{"formula": "InGaZnO4 in the amorphous state", "case": "18 O atoms (those within 4 Å of the defect) at an O vacancy holding two H (charge 0; as two H on metals; the missing O was bonded to 2 In, 1 Ga and 1 Zn; nearest metals Ga at 2.1 Å, In at 2.2 Å, Zn at 2.3 Å, In at 2.5 Å and Zn at 3.2 Å)", "xc": "DFT-r2SCAN", "remark": "not checked against measurements; a learned potential made the glass", "average initial-state O 1s BE shift vs. the same atoms in the defect-free cell [eV]": 0.00}